Simulation summary

trigonal Al₃ScB₂N₆ (P3m1), under 8 GPa by PBE -> atomic volume 9.4 Å3/atom
hexagonal intermetallic MgAg₂ (P6₃/mmc) by optB88-vdW -> atomic volume 20.0 Å3/atom
orthorhombic palladium copper antimonide Pd₃Cu₃Sb₂ (Pmm2) by PBE -> atomic volume 16.2 Å3/atom
orthorhombic MoWGe₂Si₂ (Amm2), (001) biaxial strain, ε = +1% by r2SCAN -> atomic volume 14.4 Å3/atom